{"compound": "Li2IrPt", "space_group": "P-6m2", "method": "r²SCAN", "volume [Å³/atom]": 13.4}
{"compound": "LaNi2Sb2", "space_group": "I4/mmm", "method": "r²SCAN", "highest vibration at Γ, without the longitudinal shift [cm⁻¹]": 221, "lowest optical vibration [cm⁻¹]": -57}
{"compound": "Ta3N4", "space_group": "Pm-3m", "method": "PBEsol", "net moment [μB/atom]": 0.00}
{"compound": "ScTi2AlC", "space_group": "P4/mbm", "method": "r2SCAN+rVV10", "energy of formation [eV/atom]": -0.65}
{"compound": "RbPN2", "space_group": "Cmce", "system": "temperature: 300", "method": "Boltzmann equation in PET-MAD, on a structure that the potential relaxed and DFT didn't", "share of the lattice thermal conductivity that is tunnelling between modes at 300 K by the Boltzmann equation in a learned potential [%]": 4, "share of the heat-carrying phonons' scattering that is by four-phonon collisions at 300 K by the Boltzmann equation in a learned potential [%]": 6, "free path beyond which half of the heat is carried at 300 K by the Boltzmann equation in a learned potential [nm]": 7.0}
{"compound": "Li2TiO3", "space_group": "Cmc21", "system": "temperature: 300", "method": "r²SCAN", "lattice thermal conductivity in its best direction at 300 K by the Boltzmann equation in r2SCAN [W/(m K)]": 15.99, "lattice thermal conductivity in its worst direction at 300 K by the Boltzmann equation in r2SCAN [W/(m K)]": 9.60, "ratio of the best direction's lattice thermal conductivity to the worst's at 300 K by the Boltzmann equation in r2SCAN": 1.67, "mean lattice thermal conductivity with one isotope of each element at 300 K by the Boltzmann equation in r2SCAN [W/(m K)]": 12.39, "mean width of the phonons, as a share of their frequency, at 300 K by the Boltzmann equation in r2SCAN [%]": 1.5, "share of the lattice thermal conductivity that is tunnelling between modes at 300 K by the Boltzmann equation in r2SCAN [%]": 3}
{"compound": "gallium monosulfide (GaS)", "space_group": "R-3m", "method": "r2SCAN+rVV10", "energy of formation [eV/atom]": -0.77, "observed": "GaS (P63/mmc): formation enthalpy -46.4 kcal/mol (298 K, combustion calorimetry)"}
{"compound": "LiCaAs", "space_group": "P63/mmc", "method": "r2SCAN+rVV10", "net moment [μB/atom]": 0.00}
{"compound": "HgTaS2", "space_group": "P-6m2", "method": "r²SCAN", "least plasma energy over polarisations [eV]": 0.95, "share of sunlight that a flat surface absorbs [%]": 63, "plasmonic quality −ε1/ε2 at 633 nm": 0.00, "reflectance at 633 nm [%]": 35, "transmittance of daylight through a film 10 nm thick [%]": 42}
{"compound": "ScTiN2", "space_group": "P6_3/mmc", "method": "r²SCAN", "largest atomic moment [μB]": 0.32, "magnetisation [T]": 0.00, "size of the spin polarisation at Fermi level [%]": 0.0, "lead of parallel spins over the best other order [meV per magnetic atom]": -5}
{"compound": "Ir3PtBe4", "space_group": "Im-3m", "method": "r²SCAN", "energy of formation [eV/atom]": -0.66}
{"compound": "Ho2Zr2O7", "space_group": "Fd-3m", "method": "r²SCAN", "electronic permittivity": 4.40, "lowest optical vibration at Γ [cm⁻¹]": 35, "highest vibration at Γ, with the longitudinal shift [cm⁻¹]": 783, "mean frequency of the polar vibrations [cm⁻¹]": 108}